According to r²SCAN+rVV10, the reaction H(surface) + 1/2 Cl2(g) → Cl(surface) + 1/2 H2(g) on Ge(111) with top-site H termination (one H per top Ge atom) and 4.8 Cl per nm² substituted for H (A = 1.25 nm² per surface cell) (remark: this method missed its lab check on metals) has a mean reaction energy (from zero up to this coverage) of -1.64 eV.

At the r²SCAN on HSE06 geometries level, a pair made of substitutional aluminum on the zirconium site and substitutional tantalum on the zirconium site in monoclinic zirconia (space group P21/c) (charge -1, spin 1/2, about C1 symmetry, nucleus: O with 3 Zr at 2.14 to 2.26 Å and 1 Ta at 2.21 Å, 2.21 Å from the atom with the most spin) (remark: in a test radical the isotropic part was over 25% off the all-electron value) shows an isotropic ¹⁷O hyperfine coupling a of 0.10 MHz and an axial ¹⁷O hyperfine coupling b (A∥ = a + 2b) of -2.12 MHz.

According to optB88-vdW//rev-vdW-DF2, cleavage of RuCl4* into RuCl3* and Cl* on CsCl-structured RuSi(110) with Ru/Si termination and 12.3 preadsorbed H per nm² (lateral cell area: 0.97 nm²) (remark: the same calculation in rev-vdW-DF2 missed its lab check on clean surfaces' barriers; the surface itself rearranges; the layer rearranges into a higher form than its reference, and a lower one may exist; the saddle has no imaginary mode on a rigid slab) has an activation barrier from the adsorbed reactant of 0.51 eV.

According to binary-encounter-Bethe (BEB) theory on G0W0 levels//ωB97X-D3(BJ), gaseous SnCl3(OCH2CF3) (name: trichloro(2,2,2-trifluoroethoxo)tin) (remark: not checked against measurements) has a total electron-impact ionization cross section at 12 eV of 0.0109 Å², a total electron-impact ionization cross section at 15 eV of 1.69 Å², a total electron-impact ionization cross section at 20 eV of 5.98 Å², a total electron-impact ionization cross section at 30 eV of 12.9 Å², a total electron-impact ionization cross section at 50 eV of 19.2 Å² and a total electron-impact ionization cross section at 70 eV of 21.0 Å².

According to PBE0-D3(BJ)//ωB97X-D3(BJ), the gas-phase dissociative ionization e⁻ + TeCl(OtBu) → Te(OtBu)⁺ + Cl + 2 e⁻ (remark: not checked against measurements) has a thermochemical threshold energy at 0 K of 10.65 eV.

According to r²SCAN, N_O accompanied by added H near the interface of an a-SiO2 layer on a-InGaZnO4 (model #2) (6.4 Å into the a-InGaZnO4 from interface 1) (remark: one site in one model; its depth differs with its charge; not checked against measurements) has a passivation reaction energy (negative if exothermic) exchanging atoms with H2 molecules (Fermi level at mid-gap of amorphous InGaZnO4) of -1.68 eV.

According to optB88-vdW on rev-vdW-DF2 geometries, an ordered monolayer of the alkyne C12H5F17 (R-C≡CH → RCC* + ½ H2, R = 1H,1H,2H,2H-perfluorodecyl) on bare Ni(111) (2.4 molecules per nm², 1 per cell) (remark: not checked against measurements; uncertain by about 0.2 μB) has a change in the ferromagnetic slab's spin moment on coating of -1.4 μB per molecule.

According to RPBE, an adsorbed Mn monomer on Ag(111) stretched biaxially by 1.5% (remark: the same calculation in r2SCAN+rVV10 missed its lab check on metal adatoms) has an adsorption energy from the free atom (negative if bound) of -1.436 eV.

At the r²SCAN on HSE06 geometries level, Ca on Ga's site next to Fe on Ga's site in wurtzite GaN (space group P63mc) (charge -1, spin 5/2, about Cs symmetry, nucleus: Fe with 4 N at 1.89 to 2.00 Å, part of the defect and with the most spin) (remark: transition-metal guests' couplings missed their lab check; the orbital term is left out, and may be large) shows an isotropic ⁵⁷Fe hyperfine coupling a of -10.7 MHz and an axial ⁵⁷Fe hyperfine coupling b (A∥ = a + 2b) of -0.31 MHz.

At the PBEsol ΔSCF on r²SCAN geometries level, Ge on Al's site next to Y on Al's site in alpha-Al2O3 (space group R-3c) (charge -1, atom: O with 2 Al at 1.80 to 1.92 Å, 1 Y at 2.05 Å and 1 Ge at 2.16 Å, 2.0 Å from the defect) (remark: such values missed their lab check) shows a core-level O 1s binding-energy shift (relative to the perfect crystal) of -1.32 eV.

According to harmonic transition-state theory on RPBE//rev-vdW-DF2, the reaction Ni(CH2CHCH2)(Cp)* + H* → Ni(Cp)* + CH3CHCH2* on Ni-terminated δ-Ni2Si(100) (axes b < a < c) (remark: an adsorbate's ring lies on the surface, and has nearly left its metal; only an estimate, as no saddle converged) has a log10 of the forward rate constant in s⁻¹ (200 °C, per site at unit coverages) of 5.5, a log10 of the forward rate constant in s⁻¹ (300 °C, per site at unit coverages) of 6.9 and a log10 of the forward rate constant in s⁻¹ (400 °C, per site at unit coverages) of 7.9.

According to PBEsol ΔSCF on r²SCAN+rVV10 geometries, a C atom (bonded to 3 H and Si; C-Si 1.86 Å) of intact adsorbed SiMe3Cl on bare β-Si3N4(10-10) (coverage 0.76 per nm²) (remark: its lab check passed, but had no case like this; at best metastable, as a reacted form is lower) has a core-level C 1s binding energy (from the vacuum level of the adsorbate-free surface, calibrated to one measured line) of 291.02 eV.

At the HSE06 (relaxed in HSE06) level, an O vacancy decorated with a single H in a-In-Ga-Sn-Zn-O (In:Ga:Sn:Zn = 2:1:1:2) (remark: a learned potential made the glass; not checked against measurements) shows a standard deviation over sites of the reaction energy per H of filling the vacancy from H2 gas (charge 0 when empty and +1 when filled, Fermi level at the conduction band minimum) of 0.31 eV and a standard deviation over sites of the reaction energy per H of filling the vacancy from H2 gas (charge +2 when empty and +1 when filled, Fermi level at the conduction band minimum) of 0.52 eV.

At the r²SCAN level, an O atom (bonded to 3 Ga; 3.36 Å from the defect) at an O vacancy holding two H (charge 0; as two H on metals; the missing O was bonded to 3 Ga; nearest metals Ga at 1.7 Å, Ga at 1.9 Å, Ga at 2.3 Å, Ga at 3.3 Å and Ga at 3.4 Å) in a-GaZnO (Ga:Zn = 5:1) (remark: not checked against measurements; a learned potential made the glass; with the core hole its sign may differ) shows an initial-state O 1s binding-energy shift (relative to its element's mean in the defect-free film) of 0.28 eV and an initial-state O 1s binding-energy shift (relative to the same atom without the defect) of 0.00 eV.

According to r²SCAN, substitutional carbon on the oxygen site in HfO2 (hafnium oxide) (space group Pca21) (charge +1, at a 4-fold site of O, C1 symmetry, local vibrational mode: the only one, mainly a stretch of O-C) has a share of the mode's kinetic energy (on the defect's C) of 0.63 and a share of the mode's kinetic energy (on an O 1.46 Å from the defect's C) of 0.35.

At the level of a mean-field microkinetic model on RPBE//rev-vdW-DF2 (worse than guessing on published processes), thermal ALD, film: NiSi2, starting surface: NiSi2(111), Si-terminated, pulse sequence: NiCl2, SiHCl3, H2 (doses: 10 Pa for 2 s then 100 Pa for 10 s then 100 Pa for 10 s, with 5 s purges) (remark: this model missed its lab check; growth may be false or begin too cold, as the functionals may put it too far downhill; growth from the precursor alone may be false; some by-products' volatility is assumed; saturation is unsure, as dense layers rebuild the surface; no growth of NiSi2; not yet steady) shows a net Ni growth per cycle (300 °C) of 0.00 atoms/nm² and a net Si growth per cycle (300 °C) of 0.00 atoms/nm².

At the ωB97M-V//ωB97X-D3(BJ) level, the homogeneous gas-phase protolytic reaction between RuCl4 and HCOOH producing Ru(HCOO)Cl3 and HCl (remark: this method missed its lab check on activation energies; a ground state's spin is unsure) shows an activation enthalpy at 298 K (from separated reactants, singlet path) of 37.7 kJ/mol.

At the r²SCAN-D4/SMD//B3LYP-D4 level, oxidation of the Ge-Ge bond of cluster-model germanium, GeH(GeH3)2-GeH3, by H2O2 with added HCl in water (one-step oxidation mechanism, with 3 additional explicit waters, etchant as a preformed complex at 1 M) (remark: this method missed its lab check) shows a Gibbs energy of the reactant complex relative to the separated reactants (25 °C) of 30.6 kJ/mol, a Gibbs energy of the transition state relative to the separated reactants (2 Ge-O bonds form, Ge-Ge breaks, O-O breaks and H transfer, 25 °C) of 95.7 kJ/mol and a Gibbs energy of the product complex relative to the separated reactants (25 °C) of -330.3 kJ/mol.

At the r²SCAN level, Na on Cd's site at the Te core of the 30° Shockley partial in CdTe (space group F-43m) (Burgers vector 1/6⟨112⟩, line along ⟨110⟩, glide plane (111), lowest core structure found, one defect per 18.5 Å of line) (remark: this method missed its lab check in Si; the core shifts or is rebuilt, so it depends on the defects' spacing; includes the potential of a charged line, which depends on the cell) shows a binding energy to the dislocation (positive if they attract, Fermi level 0.51 eV above the valence band) of 0.67 eV and a binding energy to the dislocation (positive if they attract, Fermi level 1.12 eV above the valence band) of 0.03 eV.

According to HSE, substitutional bromine on the antimony site in Al2SbAs (space group P-4m2) (ordered phase of the alloy) (remark: spin-orbit coupling matters here, and is left out) has a transition level above valence band (+2/0) of 0.82 eV and a transition level below conduction band (+2/0) of 0.52 eV.

According to HSE06 on r²SCAN+rVV10 geometries, terbium-doped ZrO2 in the polar Pca2_1 phase, Tb on 6.25% of cation sites with compensating V_O on 1.56% of O sites (stress-free, single Zr30Tb2O63 special quasirandom structure, collective polarization reversal through the nonpolar tetragonal intermediate) (remark: not checked against measurements) has a switching barrier of 27.1 meV per formula unit.

According to PBEsol ΔSCF on r²SCAN+rVV10 geometries, a Ga atom (in C2H6GaO; bonded to O and C, and to 2 O of the surface) of the adsorbed product of the step O-GaEt2* + H2O → O-GaEt(OH)* + C2H6 (earlier: GaEt3 binds at O-H and loses Et as C2H6) on amorphous InGaZnO4 surface with OH at an areal density of 6.9 nm⁻² (coverage 0.86 × 10¹⁴ cm⁻²) (remark: not checked against measurements; one small patch, and a learned potential made the glass; the surface is metastable, as it has a lower form; the product may have lower forms) has a core-level Ga 2p3/2 binding-energy shift (relative to Ga bonded to 3 C in gaseous GaEt3) of -0.81 eV.

According to r²SCAN, a pair made of substitutional nitrogen on the carbon site and substitutional oxygen on the carbon site in 4H-silicon carbide (space group P63mc) (one C(h) and one C(k) site, total magnetic moment 1 μB in charge state 0 and 0 μB in charge state -1, metastable configuration for charge -1) (remark: one charge is never the lowest (negative U); one charge would lose its carrier to a band; from an extrapolated curve; such values missed their lab check) has a relaxation energy (charge -1, from the geometry of charge 0) of 0.42 eV and a Huang Rhys factor (charge -1, from the geometry of charge 0) of 12.

At the LAK on r²SCAN geometries level, an O atom (bonded to 3 Ga at 1.84 to 1.91 Å) (the 3rd highest in coupling of 3 such) in amorphous In-Ga-Zn oxide (In:Ga:Zn = 1:4:1) (defect-free, quenched sample 4) (remark: such values missed their lab check; a learned potential made the glass) shows a quadrupole coupling C_Q of ¹⁷O of 3.65 MHz.